Calculated properties

According to r2SCAN on rescaled RPBE geometries, the bound vacancy–boron pair in elemental iron [Im-3m] (ferromagnetic) (remark: not checked against measurements; this functional tends to overestimate metals' moments) has a log10 of the vacancy-to-host-atom ratio at which half of the boron is trapped at 100 °C of -29.1, a log10 of the vacancy-to-host-atom ratio at which half of the boron is trapped at 400 °C of -16.5 and a log10 of the vacancy-to-host-atom ratio at which half of the boron is trapped at 800 °C of -10.8.